The (001) surface plane of anhydrite (CaSO₄) (outermost layer O, subsurface CaSO₂) was studied in r²SCAN, where its E − E_VBM of occupied surface states equals 0.28 eV, its lowest empty surface level below the bottom of the conduction band equals 0.24 eV and its scalar surface stress ½ Tr f (positive if tensile) equals 0.8 N/m. A Zn monovacancy (VZn) in ZnBr₂ (space group I4₁/acd) was studied in HSE06, where its charge-state transition level (+1/0) referenced to the VBM equals 0.74 eV, its charge-state transition level (+1/0) under the CBM equals 3.77 eV, its charge-state transition level (0/-1) referenced to the VBM equals 1.63 eV, its charge-state transition level (0/-1) under the CBM equals 2.89 eV, its charge-state transition level (-1/-2) referenced to the VBM equals 1.91 eV and its charge-state transition level (-1/-2) under the CBM equals 2.61 eV. Within r2SCAN with HSE06 band edges, Ta on Ga's site in wurtzite GaN (space group P63mc) (in the growth that favours it most) (remark: further charges may be stable) is found to have an energy of formation for net charge +2 with the electron chemical potential at the VBM of -2.53 eV and an energy of formation for net charge +1 with the electron chemical potential at the VBM of 0.25 eV. Within HSE06, substitutional Ir (IrC) in C (space group Fd3̄m) is found to have a charge-state transition level (+1/0) referenced to the VBM of 3.19 eV, a charge-state transition level (+1/0) under the CBM of 2.12 eV, a charge-state transition level (0/-1) referenced to the VBM of 4.30 eV and a charge-state transition level (0/-1) under the CBM of 1.01 eV. Within r²SCAN, Tb₂Rh₃Sn₅ (010) (space group Cmc2₁) (outermost layer a half-occupied layer of Tb, subsurface Sn) is found to have a mean surface excess energy per unit area of 1.07 J/m^2 and a mean tensile surface stress averaged over in-plane directions of 0.8 N/m. Within r2SCAN with HSE06 band edges, an O monovacancy (VO) in barytocalcite Ba₀.₅Ca₀.₅CO₃ (Wyckoff 4f, x = 0.35, y = 0.54, z = 0.11) is found to have a charge-state transition level (-1/-2) referenced to the VBM of 6.18 eV and a charge-state transition level (-1/-2) under the CBM of 0.54 eV. Within r2SCAN+rVV10 with HSE06 band edges, Li substituting for Ca (LiCa) in Ca₅MgTe₆ (space group C2/m) (2a (0, 0, 0)) (remark: further charges may be stable) is found to have a charge-state transition level (0/-1) referenced to the VBM of 0.16 eV and a charge-state transition level (0/-1) under the CBM of 2.22 eV. Within HSE06, a defect pair of N substituting for C and B substituting for C (NC–BC) in zinc blende SiC is found to have a binding energy (energy cost of separating the pair) for p-type limit, EF = Ev of -0.05 eV, a binding energy (energy cost of separating the pair) for EF = Ev + Eg/2 of 0.50 eV, a binding energy (energy cost of separating the pair) for n-type limit, EF = Ec of 0.50 eV and a binding energy (energy cost of separating the pair) for neutral pair from neutral constituents of 2.06 eV. SbOF3 (space group Immm) was studied in r2SCAN+rVV10, where its computed E_gap equals 2.5 eV. Within r2SCAN with HSE06 band edges, P on O's site in α-Al2O3 (space group R-3c) (remark: further charges may be stable) is found to have a ZPL (h⁺ capture at q = -1) of 4.61 eV, a relaxation energy for hole capture in charge state -1 of 1.19 eV, a mean energy of the phonons coupled to hole capture by a centre of charge -1 of 86 meV, a S (Huang–Rhys, lower bound) for h⁺ capture at q = -1 of 13.8, a classical nonradiative hole-trapping barrier (defect charge -1 before capture) of 2.47 eV and a luminescence band maximum for radiative capture of a hole by the defect with charge -1 of 3.42 eV. A Mg monovacancy (VMg) in MgGeN₂ (space group I4̄2d) was studied in r2SCAN with HSE06 band edges (remark: further charges may be stable), where its charge-state transition level (-1/-2) referenced to the VBM equals 2.10 eV and its charge-state transition level (-1/-2) under the CBM equals 1.86 eV. ordered Mg₀.₁₂₅Zn₀.₈₇₅Se (110) (space group F4̄3m) (outermost layer Zn₄Se₄, subsurface MgZn₃Se₄, from the bulk band edges) was studied in HSE06, where its CBM depth below vacuum equals 4.0 eV. Zr₂Pd₂Au (100) (space group Cmcm) (outermost layer a half-occupied layer of Au, subsurface Zr) was studied in r²SCAN, where its E_vac − EF equals 4.5 eV. Within r2SCAN with HSE06 band edges, a Ba monovacancy (VBa) in BaAg₂PdF₆ (space group C2/m) is found to have a number of unpaired electrons (q = 0) of 2, a number of unpaired electrons (q = -1) of 1 and a number of unpaired electrons (q = -2) of 0.00. Within r²SCAN, a neutral Al monovacancy (VAl) in Ta₂AlC MAX phase (space group P6₃/mmc) (Al-rich conditions) is found to have a ΔEf of 3.0 eV. As substituting for Se (AsSe) in Ba₂B₄Se₁₃ (space group P2₁/c) (Wyckoff 4e, x = 0.04, y = 0.15, z = 0.84) was studied in r2SCAN with HSE06 band edges, where its ZPL (e⁻ capture at q = 0) equals 1.52 eV, its reorganization energy for electron capture by the q = 0 defect equals 0.62 eV, its mean phonon energy of the q → q − 1 electron-capture transition with q = 0 equals 23 meV, its classical energy barrier to non-radiative electron capture by the defect in charge state 0 equals 0.32 eV, its photoluminescence peak energy for radiative recombination of a conduction-band electron with the defect in charge state 0 equals 0.90 eV and its PL FWHM (300 K, electron capture, initial charge 0) equals 0.44 eV. Li substituting for Be (LiBe) in BeZnSn₂As₄ (space group I4̄) was studied in HSE06, where its charge-state transition level (0/-1) referenced to the VBM equals 0.03 eV and its charge-state transition level (0/-1) under the CBM equals 1.12 eV. Within r2SCAN+rVV10, ordered CdSnSb₀.₅P₁.₅ (100) (space group C2) (outermost layer a half-occupied layer of P, subsurface Cd) is found to have a scalar surface stress ½ Tr f (positive if tensile) of 0.9 N/m. Within r2SCAN with HSE06 band edges, Al substituting for Ti (AlTi) in TiSn₂O₄ (space group P4₂/mbc) (remark: further charges may be stable) is found to have a charge-state transition level (0/-1) referenced to the VBM of 0.27 eV and a charge-state transition level (0/-1) under the CBM of 1.69 eV. Within r²SCAN, ZrTa₃C₄ (space group I4/mmm) is found to have an E_f of -0.8 eV/atom. Ti substituting for Bi (TiBi) in BiSbTe₃ (space group P2/m) was studied in r2SCAN+rVV10 with HSE06 band edges, where its charge-state transition level (+1/0) referenced to the VBM equals 0.30 eV and its charge-state transition level (+1/0) under the CBM equals 0.33 eV. A K monovacancy (VK) in KH₄F₅ (space group I4₁/a) (in the growth regime where the defect forms most readily) was studied in r2SCAN with HSE06 band edges (remark: further charges may be stable), where its energy of formation for net charge 0 with the electron chemical potential at the VBM equals 0.93 eV and its energy of formation for net charge -1 with the electron chemical potential at the VBM equals 4.87 eV. Within r2SCAN with HSE06 band edges, Pt on Al's site in wurtzite AlN (space group P63mc) (in the growth that favours it most) is found to have an energy of formation for net charge +3 with the electron chemical potential at the VBM of 3.02 eV, an energy of formation for net charge +2 with the electron chemical potential at the VBM of 3.19 eV, an energy of formation for net charge +1 with the electron chemical potential at the VBM of 4.06 eV, an energy of formation for net charge 0 with the electron chemical potential at the VBM of 5.89 eV, an energy of formation for net charge -1 with the electron chemical potential at the VBM of 8.93 eV and an energy of formation for net charge -2 with the electron chemical potential at the VBM of 12.68 eV. Within r2SCAN+rVV10 with HSE06 band edges, an In-on-Mg antisite (InMg) in AgMg₂InSe₄ (space group I4̄2m) (remark: further charges may be stable) is found to have a number of unpaired electrons (q = +1) of 0.00 and a number of unpaired electrons (q = 0) of 1. Within HSE06, Si substituting for B (SiB) in dolomite-type MgSn(BO₃)₂ is found to have a charge-state transition level (+1/0) referenced to the VBM of 4.53 eV, a charge-state transition level (+1/0) under the CBM of 1.31 eV, a charge-state transition level (0/-1) referenced to the VBM of 5.46 eV and a charge-state transition level (0/-1) under the CBM of 0.38 eV. A neutral Ti vacancy in TiAl2 (space group I41/amd) (Ti-rich) was studied in r²SCAN, where its ΔEf equals 2.2 eV. Within r2SCAN with HSE06 band edges, interstitial Cu (Cuᵢ) in YF₃ (space group P6₃/m) (remark: further charges may be stable) is found to have a PL FWHM (300 K, electron capture, initial charge +2) of 0.83 eV. Within r²SCAN, Cu₂MgIn₂S₅ (201̄) (space group Cm) (outermost layer a half-occupied layer of Cu, subsurface S) is found to have an E_vac − EF of 5.7 eV. Within r²SCAN, Sr₃AlHO₄ (101) (space group I4/mcm) (outermost layer a half-occupied layer of HO₂, subsurface Sr, O, SrAl, O, Sr, HO₂ and Sr) is found to have a change in distance of the outermost O atoms from the slab midplane on relaxation of -0.45 Å and a change in distance of the outermost H atoms from the slab midplane on relaxation of -0.10 Å. The (11-20) surface of BaPtF6 (space group R-3m) (ending in 2 F over BaPtF2) was studied in r²SCAN, where its E − E_VBM of occupied surface states equals 0.24 eV and its scalar surface stress ½ Tr f (positive if tensile) equals 0.6 N/m. The (01-12) surface of Rb5InPb8 (space group R-3m) (ending in RbPb over Rb, from the bulk band edges) was studied in HSE06, where its IP equals 2.3 eV. Within r²SCAN, PuNi3-type YIr₃ (0001) (outermost layer a half-occupied layer of Ir, subsurface Y) is found to have a scalar surface stress ½ Tr f (positive if tensile) of 3.0 N/m.